A neutral O-site vacancy (VO) in Ba6Ru3O14 in #143 (oxygen chemical potential at its upper limit) was studied in r2SCAN meta-GGA, where its E_f equals 2.02 eV.
Within r2SCANh, a neutral O-site vacancy (VO) in Sm3AuO6 in #2 (oxygen chemical potential at its upper limit) is found to have an E_f of 2.52 eV.
A neutral Al-site vacancy (VAl) in Al5Sb3Te3 in #25 (aluminum chemical potential at its upper limit) was studied in r2SCAN meta-GGA, where its E_f equals 2.27 eV.
Within r2SCAN meta-GGA, a neutral Y-site vacancy (VY) in YPtGa3 in #62 (yttrium chemical potential at its upper limit) is found to have an E_f of 3.22 eV.
Within r2SCAN meta-GGA, a neutral Fe-site vacancy (VFe) in ZrFeIr in #74 (iron chemical potential at its upper limit) is found to have an E_f of 2.16 eV.
Within r2SCAN+rVV10, a neutral B-site vacancy (VB) in (NF4)(BF4) in #57 (boron chemical potential at its upper limit) is found to have an E_f of 13.98 eV.
Within r2SCAN+rVV10, a neutral Ag-site vacancy (VAg) in Ag2MgSiTe4 in #82 (silver chemical potential at its upper limit) is found to have an E_f of 0.51 eV.
Within r2SCAN meta-GGA, a neutral C-site vacancy (VC) in HfNb3C4 in #65 (carbon chemical potential at its upper limit) is found to have an E_f of 0.30 eV.
A neutral C-site vacancy (VC) in rock salt HfC in #225 (carbon chemical potential at its upper limit) was studied in r2SCAN meta-GGA, where its E_f equals 1.51 eV.
Within r2SCAN meta-GGA, a neutral vanadium-site vacancy (v_{V}) in V6IrAl in #200 (vanadium chemical potential at its upper limit) is found to have an E_f of 3.07 eV.
Within r2SCAN meta-GGA, a neutral C vacancy in Hf2NbC3 in P-3m1 (C-rich) is found to have an E_f of -0.04 eV.
Within r2SCAN+rVV10, a neutral Se-site vacancy (VSe) in Bi2In2Se5 in #156 (selenium chemical potential at its upper limit) is found to have an E_f of 1.84 eV.
Within r2SCANh, a neutral Te vacancy in CuCd2GaTe4 in I-4 (Te-rich) is found to have an E_f of 2.77 eV.
A neutral Hg-site vacancy (VHg) in Hg3TeS2 in #5 (mercury chemical potential at its upper limit) was studied in r2SCAN+rVV10, where its E_f equals 1.68 eV.
A neutral O-site vacancy (v_{O}) in V3Si2O8 in #64 (oxygen chemical potential at its upper limit) was studied in r2SCAN meta-GGA, where its E_f equals 5.90 eV.
A neutral O vacancy in SrSmAlO4 in I4mm (O-rich) was studied in r2SCAN meta-GGA, where its E_f equals 6.60 eV.